First-principles data

HSE06 hybrid DFT run on interstitial C near the interface of amorphous Al2O3 on amorphous InGaZn4O7, 0.1 Å into the amorphous Al2O3 from interface 2, bonded to 2 O + 1 Zn at charge +3, bonded to 1 Ga + 1 O + 1 Zn at charge 0 (remark: one site in one model; one charge is only metastable; includes a wider rearrangement of the stack; the defect moves or rebonds away from this site; this method missed its lab check; includes rebonding) finished: vertical trap level ET − EV(a-InGaZn₄O₇) for charge +1 → +2 = 0.56 eV, E_rel (q: +1 → +2, after the vertical transition) = 4.23 eV, offset ΔQ of the potential energy minima in the configuration coordinate diagram, +2/+1 = 25.2 amu^½ Å